When tantalum arsenide in I41md, No. 109 ((110) plane strained biaxially by +3%) is calculated with PET-OMat-S (machine-learned potential), the lowest q = 0 optical phonon frequency ν_opt (minus sign if imaginary) is 113.5 cm^-1.
We ran PET-OMAD-S (machine-learned potential) on SnPbGe2 in Pmm2 (-2.4% biaxial strain in the (100) plane) and found that its lowest q = 0 optical phonon frequency ν_opt (minus sign if imaginary) is 30.92 cm^-1.
We ran SevenNet-l3i5 (machine-learned potential) on cubic BaZrO3 in Pm-3m and found that its lowest q = 0 optical phonon frequency ν_opt (minus sign if imaginary) is 82.28 cm^-1.
When ordered WSe0.5Te1.5 in P3m1, No. 156 (at 4.5 GPa) is calculated with r2SCAN+D3(BJ), the lowest q = 0 optical phonon frequency ν_opt (minus sign if imaginary) is 33.27 cm^-1.
When thorium ditelluride in Pnma, No. 62 is calculated with r2SCAN meta-GGA, the lowest q = 0 optical phonon frequency ν_opt (minus sign if imaginary) is 32.78 cm^-1.
When a 2D form of tantalum tungsten molybdenum sulfide (TaWMoS6) (+2.4% in-plane biaxial strain) is calculated with r2SCAN meta-GGA, the lowest q = 0 optical phonon frequency ν_opt (minus sign if imaginary) is 91.05 cm^-1.
When yttrium hexaboride in Pm-3m, No. 221 (lattice parameters set to LaB6 values) is calculated with r2SCAN meta-GGA, the lowest q = 0 optical phonon frequency ν_opt (minus sign if imaginary) is 88.11 cm^-1.
We ran DFT (PBE) on lead strontium hafnium oxide (PbSrHf2O6) in Amm2, No. 38 and found that its lowest q = 0 optical phonon frequency ν_opt (minus sign if imaginary) is -36.09 cm^-1.
When intermetallic RuMg in P4/mmm, No. 123 is calculated with PET-OMAD-S (machine-learned potential), the lowest q = 0 optical phonon frequency ν_opt (minus sign if imaginary) is 209.5 cm^-1.
When ordered GeSe0.4Te0.6 in R-3m, No. 166 is calculated with PET-OMat-S (machine-learned potential), the lowest q = 0 optical phonon frequency ν_opt (minus sign if imaginary) is -102.6 cm^-1.
When gallium cobalt indium nitride (GaCo6InN2) in P4/mmm, No. 123 is calculated with PET-OMat-S (machine-learned potential), the lowest q = 0 optical phonon frequency ν_opt (minus sign if imaginary) is 70.35 cm^-1.
When ScInO3 in R3c is calculated with DFT-LDA, the lowest q = 0 optical phonon frequency ν_opt (minus sign if imaginary) is 144.5 cm^-1.
We ran DFT (PBEsol) on WCrO6 in P4/mmm and found that its lowest q = 0 optical phonon frequency ν_opt (minus sign if imaginary) is -528.3 cm^-1.
When scandium aluminum carbide (ScAl3C3) in P63/mmc, No. 194 ((0001) plane strained biaxially by +2.25%) is calculated with DFT (PBEsol), the lowest q = 0 optical phonon frequency ν_opt (minus sign if imaginary) is -34.83 cm^-1.
We ran RPBE on a 2D form of copper tin oxide (CuSnO2) and found that its lowest q = 0 optical phonon frequency ν_opt (minus sign if imaginary) is 149.1 cm^-1.
When L12 TaRh3 in Pm-3m, No. 221 is calculated with DFT (PBEsol), the lowest q = 0 optical phonon frequency ν_opt (minus sign if imaginary) is 130.7 cm^-1.